- SSeSr2 (space group P4/mmm): PET-OMat-S (machine-learned potential) volume 30 Å³ per atom